We ran HSE06 hybrid DFT on Sr16Sc7GaW8O48 (space group P-1) and found that its volume is 13 Å³/atom.

When HgAuK (space group Pnma) is calculated with r2SCAN meta-GGA, the shear modulus is 12 GPa and the Young's modulus is 33 GPa.